Q: What does PBEsol ΔSCF on r2SCAN+rVV10 geometries give for a Mo atom (in ClMoO2; bonded to 2 O and Cl, and to Co of the surface) of the adsorbed product of the step MoO2Cl2 → MoO2Cl* + Cl* on bare Co(0001) (coverage 1.19 per nm²) (remark: its lab check passed, but had no case like this; its calibration, in a metal, may not carry over; the product may have lower forms; less sure for a transition metal in a compound)?
A: The binding energy of the Mo 3d5/2 photoemission line (zero at the Fermi level, calibrated using one measured line) is 229.23 eV.

Q: What does RPBE//rev-vdW-DF2 give for SiH2OH* → SiH2* + OH* on Si-terminated Mo5Si3(110) (remark: not checked against measurements)?
A: The reaction energy relative to isolated adsorbed species, without coadsorbate interactions is 0.47 eV.

Q: What does HSE06 on r2SCAN geometries give for an In atom (bonded to 6 O; 2.64 Å from the defect) at interstitial H (charge +1; as a hydroxyl; nearest metals Zn at 2.4 Å, In at 2.6 Å, Zn at 2.8 Å, In at 2.9 Å and In at 2.9 Å) in amorphous In-Zn-O with In:Zn = 2:1 (remark: such values missed their lab check, which had only other elements; a learned potential made the glass)?
A: The quadrupole coupling constant C_Q of ¹¹⁵In is -177 MHz.

Q: What does DD-RSH-CAM give for a Pb dopant on a Ga site in GaAl3P4 in P-43m, cubic (atomically ordered alloy) (remark: this method missed its lab check on levels)?
A: The zero-phonon transition energy for hole capture by the q = 0 defect is 1.92 eV, the Franck–Condon shift for hole capture at charge 0 is 0.22 eV, the average phonon energy ⟨ħω⟩ for hole trapping at a defect of charge 0 is 42 meV, the lower bound on the Huang–Rhys factor S for hole capture in charge state 0 is 5.1, the classical hole capture barrier (q = 0) is 3.37 eV and the luminescence peak if a centre of charge 0 captures a hole radiatively is 1.70 eV.

Q: What does HSE06 on r2SCAN+rVV10 geometries give for Pbcn-phase HfO2:Sr, 3.12% cation-site substitution, 1.56% compensating V_O and 1.56% uncompensated V_O on the O sublattice (fully relaxed Hf31SrO62 supercell, one special quasi-random structure) (remark: not checked against measurements)?
A: The energy relative to the polar orthorhombic Pca2_1 phase is 24.2 meV per formula unit.

Task: estimate the RPBE//rev-vdW-DF2 result for the reaction RhCl(CO)2* → RhCl(CO)* + CO* on Si-terminated MnP-type RhSi(011) (axes b < a < c) precovered with 20.2 Rh per nm² (simulation cell of 1.58 nm² in the surface plane) (remark: the surface itself rearranges; an adsorbed state may be short-lived; it may split as it lands).
Answer: transition-state energy relative to the adsorbed reactant 0.13 eV

Task: estimate the ωB97M-V//r2SCAN+rVV10 with a CCSD(T) cluster correction result for the etch step (*N)2(*NH)SiF + HF(g) + NH3(g) → (*N)(*NH)SiF2 + *NH + NH3(g) (HF breaking the Si-N back bond (to *N), with NH3 as the proton's relay) on β-Si3N4(0001) with 6.0 NH2 and 6.0 NH per nm² (1.50 nm² cell) (remark: r2SCAN+rVV10 missed its lab check on barriers; a better way to the gas may need less; a higher saddle may lie on the way; the saddle covers only a later part of the step).
Answer: overall barrier including desorption (largest rise from any state to a later one) 1.22 eV

Task: estimate the PBEsol ΔSCF on r2SCAN geometries result for a complex of a Hf dopant on a Si site and Na at an interstitial site in alpha-quartz SiO2 (charge +1, atom: O with 1 Si at 1.62 Å, 1 Hf at 1.96 Å and 1 Na at 2.48 Å, 2.0 Å from the defect) (remark: such values missed their lab check).
Answer: O 1s binding energy shift with respect to the pristine bulk 0.18 eV

Task: estimate the PBEsol on HSE06 geometries result for a complex of a Ta dopant on a Hf site and an Y dopant on a Hf site in HfO2 in Pca2_1, orthorhombic (charge +1, spin 1/2, about C1 symmetry, nucleus: O with 3 Hf at 2.09 to 2.17 Å and 1 Y at 3.04 Å, 2.7 Å from the atom with the most spin) (remark: the electron may be partly the host's own).
Answer: isotropic ¹⁷O hyperfine constant A_iso -5.56 MHz, anisotropic part b of the ¹⁷O hyperfine interaction (A∥ = a_iso + 2b) -11.8 MHz, ¹⁷O nuclear quadrupole coupling e²Qq/h 0.93 MHz and net unpaired spin inside the atomic Voronoi polyhedron 0.075 electrons

Q: What does HISS + transition-state theory with a kT/h prefactor give for a Si dangling bond (backed by three Si, a centre of the Pb family) near the interface of SiO2 on Si0.75Ge0.25(110) strained to Si (0.9 Å into the Si0.75Ge0.25 from interface 1, total charge 0, reaction: Si-H + HF → Si-F + H2) (remark: one path at one site in one model; not checked against measurements)?
A: The base-10 logarithm of the zero-point-corrected forward rate in s⁻¹ at 125 °C is -8.6, the base-10 logarithm of the zero-point-corrected forward rate in s⁻¹ at 400 °C is 0.4, the log10 of the backward rate constant in s⁻¹, including ZPE correction, at 125 °C is -17.8 and the log10 of the backward rate constant in s⁻¹, including ZPE correction, at 400 °C is -5.0.

Task: estimate the LC-ωPBE-D3(BJ)/SMD//B3LYP-D4 with no outer waters and a literature proton hydration energy result for the reaction [Pt(C2H7NO)(H2O)2]²⁺ ⇌ [Pt(C2H6NO)(H2O)2]⁺ + H⁺ in aqueous solution (ligand, in any protonation state: ethanolamine) (remark: the same calculation in ωB97M-V/SMD missed its lab check; the method's mean absolute error on like measurements is 4.1 log units).
Answer: ionisation constant pKa at 25 °C 1.4

Q: What does DFT-r2SCAN give for a complex of a Mg dopant on a Si site and a P dopant on a C site in 4H-SiC (4H polytype, charge 0, Cs but nearly C3v symmetry, local vibrational mode: the 4th highest of 4, mostly of atoms other than the defect's Mg, in a phonon gap)?
A: The fraction of the mode's kinetic energy on a C atom 2.03 Å from the defect's Mg atom is 0.29, the fraction of the mode's kinetic energy on a C atom 2.02 Å from the defect's Mg atom is 0.18, the fraction of the mode's kinetic energy on a C atom 2.52 Å from the defect's Mg atom is 0.17, the fractional contribution of the defect's magnesium atom to the kinetic energy of the mode is 0.05 and the fraction of the mode's kinetic energy on a C atom 2.11 Å from the defect's Mg atom is 0.05.

Task: estimate the HISS + one-dimensional multiphonon theory with HSE06 coupling result for N at an interstitial site in HfZrO4 in Pc, monoclinic (net magnetization 1 μB (q = +2), 0 μB (q = +1), metastable geometry for q = +1) (remark: from an extrapolated curve; other routes probably dominate; such values missed their lab check badly, and real capture can be far faster).
Answer: direct MPE electron capture cross section at 300 K (initial charge +2) 9.1e-23 cm²

Task: estimate the RPBE on PBEsol geometries result for substitutional Sb on the Ag site at the 1/2⟨110⟩ edge dislocation in Ag in Fm-3m, cubic (1/2⟨110⟩(111) slip system, dislocation line along ⟨112⟩, one defect every 9.9 Å along the dislocation) (remark: the same calculation in r2SCAN missed its lab check).
Answer: defect–dislocation binding energy, positive for attraction 0.17 eV

Q: What does r2SCAN+rVV10 give for a surface Zr atom (bonded to 6 O, and to N of the adsorbate; 1.0 Å below the adsorbate-free surface's top heavy atom) beside the adsorbed product of the step O-H* + Hf(NMe2)4 → O-Hf(NMe2)3* + HNMe2 on hydroxylated monoclinic ZrO2(001), with 7.5 bridging OH per nm² (coverage 0.93 per nm²) (remark: the product may have lower forms)?
A: The minimum Zr–O bond length is 2.03 angstrom, the maximum bond distance r_max(Zr–O) is 2.37 angstrom and the d(Zr–N_ads) is 2.52 angstrom.

Task: estimate the r2SCAN with a full core hole result for an O atom (neighbours Ga at 1.87 Å (which has 4 O), Zn at 1.94 Å (4 O), In at 2.13 Å (5 O); 2.86 Å from the defect) at an O vacancy (charge +2; the missing O was bonded to 1 In and 2 Zn; nearest metals Zn at 1.9 Å, Zn at 2.2 Å, Zn at 2.6 Å, In at 3.0 Å and In at 3.4 Å) in amorphous In-Ga-Zn-O (In:Ga:Zn = 1:1:4) (remark: such values missed their lab check; a learned potential made the glass).
Answer: O K-edge onset energy relative to that of the same atom in the defect-free cell -0.51 eV and O K-edge XAS centroid shift vs. the same atom in the defect-free structure 0.02 eV